{"compound": "BaLa3Mg10Si6 (barium lanthanum magnesium silicide)", "space_group": "I4mm", "method": "r2SCAN meta-GGA", "mass per unit volume [g/cm³]": 3.430, "average nearest-neighbor distance [Å]": 2.775, "lattice constant a [Å]": 6.299, "unit-cell edge length c [Å]": 23.56, "mean La–neighbor distance (12 nearest neighbors) [Å]": 3.453, "mean Ba–neighbor distance (12 nearest neighbors) [Å]": 3.445}
{"compound": "Ca2ZnCdAs2 (calcium zinc cadmium arsenide)", "space_group": "P2/m", "method": "HSE06 hybrid DFT", "mass per unit volume [g/cm³]": 4.586, "average nearest-neighbor distance [Å]": 2.746, "lattice constant a [Å]": 6.921, "b [Å]": 4.265, "unit-cell edge length c [Å]": 10.19, "angle between the a and c axes of the conventional cell [°]": 101.0}
{"compound": "Ta-Ti-Co compound TaTiCo6", "space_group": "Cmmm", "method": "GGA-PBEsol", "mass per unit volume [g/cm³]": 10.47, "average nearest-neighbor distance [Å]": 2.502, "mean Ti–neighbor distance (12 nearest neighbors) [Å]": 2.529, "mean Ta–neighbor distance (12 nearest neighbors) [Å]": 2.545}
{"compound": "Mg8SiGe3", "space_group": "Pm-3m", "method": "r2SCAN meta-GGA", "mass per unit volume [g/cm³]": 2.859, "average nearest-neighbor distance [Å]": 2.746, "lattice constant a [Å]": 6.348, "mean Ge–neighbor distance (8 nearest neighbors) [Å]": 2.750, "mean Si–neighbor distance (8 nearest neighbors) [Å]": 2.745}
{"compound": "ScVO3 (scandium vanadium oxide)", "space_group": "R3c", "method": "r2SCAN meta-GGA", "mass per unit volume [g/cm³]": 4.399, "average nearest-neighbor distance [Å]": 2.001, "lattice constant a [Å]": 5.193, "unit-cell edge length c [Å]": 13.96, "mean V–neighbor distance (6 nearest neighbors) [Å]": 2.030, "mean Sc–neighbor distance (6 nearest neighbors) [Å]": 2.130}
{"compound": "V-Ni-Ga compound VNi4Ga", "space_group": "P-1", "method": "r2SCAN meta-GGA", "mass per unit volume [g/cm³]": 8.745, "average nearest-neighbor distance [Å]": 2.466, "mean Ga–neighbor distance (12 nearest neighbors) [Å]": 2.518}
{"compound": "Ruddlesden-Popper Ba2SnO4", "space_group": "I4/mmm", "method": "GGA-PBEsol", "mass per unit volume [g/cm³]": 6.691, "average nearest-neighbor distance [Å]": 2.221, "lattice constant a [Å]": 4.153, "unit-cell edge length c [Å]": 13.16, "mean Ba–neighbor distance (8 nearest neighbors) [Å]": 2.841, "observed": "a = 4.14, c = 13.295 Å (K2MgF4 type); Ba2SnO4 (I4/mmm): density 6.4 g/cm³ (nanostructure, experimental, nanocrystalline powder, hydrostatic in toluene)"}
{"compound": "Al3InO4 (aluminum indium oxide)", "space_group": "Amm2", "method": "r2SCAN meta-GGA", "mass per unit volume [g/cm³]": 3.857, "average nearest-neighbor distance [Å]": 1.932, "lattice constant a [Å]": 5.063, "b [Å]": 5.062, "unit-cell edge length c [Å]": 8.726, "mean In–neighbor distance (4 nearest neighbors) [Å]": 2.232}
{"compound": "Ni-Co-Cu-In compound Ni6Co2CuIn6", "space_group": "R-3", "method": "r2SCAN meta-GGA", "mass per unit volume [g/cm³]": 8.550, "average nearest-neighbor distance [Å]": 2.506, "lattice constant a [Å]": 7.158, "unit-cell edge length c [Å]": 16.05, "mean Cu–neighbor distance (6 nearest neighbors) [Å]": 2.548, "mean Co–neighbor distance (6 nearest neighbors) [Å]": 2.468}
{"compound": "Sn3Hg2CdAg6S6Se6", "space_group": "P1", "method": "HSE06 hybrid DFT", "mass per unit volume [g/cm³]": 5.679, "average nearest-neighbor distance [Å]": 2.489, "lattice constant a [Å]": 7.468, "b [Å]": 8.288, "unit-cell edge length c [Å]": 11.11, "mean Hg–neighbor distance (4 nearest neighbors) [Å]": 2.644}
{"compound": "Cd8Te3Se4S", "space_group": "P3m1", "method": "r2SCAN meta-GGA", "mass per unit volume [g/cm³]": 5.508, "average nearest-neighbor distance [Å]": 2.657, "lattice constant a [Å]": 8.859, "unit-cell edge length c [Å]": 7.231, "mean S–neighbor distance (4 nearest neighbors) [Å]": 2.569, "mean Te–neighbor distance (4 nearest neighbors) [Å]": 2.809}
{"compound": "Zr12In2BiSb", "space_group": "Fm-3", "method": "r2SCAN meta-GGA", "mass per unit volume [g/cm³]": 7.591, "average nearest-neighbor distance [Å]": 2.891, "lattice constant a [Å]": 11.31, "mean Bi–neighbor distance (12 nearest neighbors) [Å]": 3.235, "mean Sb–neighbor distance (12 nearest neighbors) [Å]": 3.104}
{"compound": "Ba4Ca4Zn3Cd", "space_group": "Cm", "method": "r2SCAN meta-GGA", "mass per unit volume [g/cm³]": 3.517, "average nearest-neighbor distance [Å]": 3.097, "lattice constant a [Å]": 8.883, "b [Å]": 9.197, "unit-cell edge length c [Å]": 11.98, "angle between the a and c axes of the conventional cell [°]": 100.7}
{"compound": "magnesium metastannate", "space_group": "Cmcm", "method": "HSE06 hybrid DFT", "mass per unit volume [g/cm³]": 5.882, "average nearest-neighbor distance [Å]": 2.054, "lattice constant a [Å]": 2.993, "b [Å]": 9.768, "unit-cell edge length c [Å]": 7.378, "mean Sn–neighbor distance (6 nearest neighbors) [Å]": 2.067}
{"compound": "Rb3Lu2ScPo6", "space_group": "C2/m", "method": "HSE06 hybrid DFT", "mass per unit volume [g/cm³]": 6.869, "average nearest-neighbor distance [Å]": 3.233, "lattice constant a [Å]": 7.822, "b [Å]": 13.55, "unit-cell edge length c [Å]": 9.075, "angle between the a and c axes of the conventional cell [°]": 106.7}
{"compound": "TaNbCr2B4", "space_group": "Cm", "method": "r2SCAN meta-GGA", "mass per unit volume [g/cm³]": 8.867, "average nearest-neighbor distance [Å]": 2.042, "lattice constant a [Å]": 8.879, "b [Å]": 6.066, "unit-cell edge length c [Å]": 6.268, "angle between the a and c axes of the conventional cell [°]": 110.9}
{"compound": "Ba4Pd8As4Bi3Sb", "space_group": "Amm2", "method": "r2SCAN meta-GGA", "mass per unit volume [g/cm³]": 8.536, "average nearest-neighbor distance [Å]": 2.828, "lattice constant a [Å]": 6.656, "b [Å]": 6.644, "unit-cell edge length c [Å]": 21.55, "mean Sb–neighbor distance (6 nearest neighbors) [Å]": 2.814}
{"compound": "Al2Ga4PSb4As", "space_group": "P1", "method": "HSE06 hybrid DFT", "mass per unit volume [g/cm³]": 4.866, "average nearest-neighbor distance [Å]": 2.493, "lattice constant a [Å]": 7.264, "b [Å]": 7.265, "unit-cell edge length c [Å]": 8.072, "mean As–neighbor distance (4 nearest neighbors) [Å]": 2.481}
{"compound": "Sn2In2AgCuSe8", "space_group": "Imm2", "method": "HSE06 hybrid DFT", "mass per unit volume [g/cm³]": 5.980, "average nearest-neighbor distance [Å]": 2.591, "lattice constant a [Å]": 7.933, "b [Å]": 7.942, "unit-cell edge length c [Å]": 11.20, "mean Cu–neighbor distance (4 nearest neighbors) [Å]": 2.520}
{"compound": "La3Ni4InGa", "space_group": "Cm", "method": "GGA-PBEsol", "mass per unit volume [g/cm³]": 7.786, "average nearest-neighbor distance [Å]": 2.590, "lattice constant a [Å]": 10.10, "b [Å]": 4.240, "unit-cell edge length c [Å]": 8.392, "angle between the a and c axes of the conventional cell [°]": 96.95}
{"compound": "Mo-Ni compound Mo3Ni", "space_group": "Pm-3n", "method": "r2SCAN meta-GGA", "mass per unit volume [g/cm³]": 9.999, "average nearest-neighbor distance [Å]": 2.504, "lattice constant a [Å]": 4.864, "mean Ni–neighbor distance (12 nearest neighbors) [Å]": 2.719}
{"compound": "Hf5TiPdSb (hafnium titanium palladium antimonide)", "space_group": "Pmm2", "method": "r2SCAN meta-GGA", "mass per unit volume [g/cm³]": 12.13, "average nearest-neighbor distance [Å]": 2.738, "lattice constant a [Å]": 5.439, "b [Å]": 5.465, "unit-cell edge length c [Å]": 5.381, "mean Ti–neighbor distance (14 nearest neighbors) [Å]": 3.152}
{"compound": "Ba-Zn-Hg-In compound Ba6Zn2HgIn3", "space_group": "Immm", "method": "GGA-PBEsol", "mass per unit volume [g/cm³]": 5.979, "average nearest-neighbor distance [Å]": 3.546, "lattice constant a [Å]": 5.804, "b [Å]": 8.240, "unit-cell edge length c [Å]": 17.42, "mean Zn–neighbor distance (8 nearest neighbors) [Å]": 3.552}
{"compound": "MoWSnSe5S", "space_group": "Cm", "method": "r2SCAN+D3(BJ)", "mass per unit volume [g/cm³]": 6.884, "average nearest-neighbor distance [Å]": 2.518, "lattice constant a [Å]": 16.63, "b [Å]": 3.418, "unit-cell edge length c [Å]": 7.428, "angle between the a and c axes of the conventional cell [°]": 109.4}